DFT results

At the r2SCAN+rVV10 level, rhombohedral MgCr4S8 (R-3m) shows a near-Fermi-level density of states (DOS, window half-width ≈ 0.4 eV) of 0.418 states/eV per atom, a spin polarization around the Fermi energy of 82.27 % and a maximum local spin moment of 2.783 μB.
According to DFT (PBEsol), Ga substituting for Pt in B20 PtAl (P213) (1 in 16) has a near-Fermi-level density of states (DOS, window half-width ≈ 0.4 eV) of 0.202 states/eV per atom.
At the r2SCAN meta-GGA level, Ag_{W} in MnP-type WP (1-in-16 replacement) shows a near-Fermi-level density of states (DOS, window half-width ≈ 0.4 eV) of 0.439 states/eV per atom.
According to vdW-DF3-opt2, Cd_{Ta} in AlB2-type TaB2 (P6/mmm) (1-in-24 replacement) has a near-Fermi-level density of states (DOS, window half-width ≈ 0.4 eV) of 0.312 states/eV per atom.
At the DFT-LDA level, monoclinic BaAs3 (C2/m) shows a near-Fermi-level density of states (DOS, window half-width ≈ 0.4 eV) of 0.162 states/eV per atom.
According to DFT-LDA, neutral V_{Zr} (site 1 of 2) in orthorhombic Zr3NbC4 (Cmmm) (32-atom host supercell) has a near-Fermi-level density of states (DOS, window half-width ≈ 0.4 eV) of 0.261 states/eV per atom.
At the WC level, tetragonal WRu2Pt (P4/mmm) shows a near-Fermi-level density of states (DOS, window half-width ≈ 0.4 eV) of 0.615 states/eV per atom.
According to DFT (PBEsol), rhombohedral Ag3Cu3Al (R3m) has a near-Fermi-level density of states (DOS, window half-width ≈ 0.4 eV) of 0.283 states/eV per atom.
At the HSE03 level, Pd substituting for Nb in delta′-NbN (P63/mmc) (1 in 18) shows a near-Fermi-level density of states (DOS, window half-width ≈ 0.4 eV) of 0.157 states/eV per atom.
At the optB88-vdW level, tetragonal Zr2AuGe2 (P4/mbm) shows a near-Fermi-level density of states (DOS, window half-width ≈ 0.4 eV) of 0.425 states/eV per atom.
According to r2SCAN meta-GGA, tetragonal CaLa2SnN (P4/mmm) has a near-Fermi-level density of states (DOS, window half-width ≈ 0.4 eV) of 0.452 states/eV per atom.
At the DFT (PBEsol) level, neutral V_{S} (next to 6 Zr) in hexagonal HfZrCS (P-6m2) (32-atom host supercell) shows a near-Fermi-level density of states (DOS, window half-width ≈ 0.4 eV) of 0.257 states/eV per atom.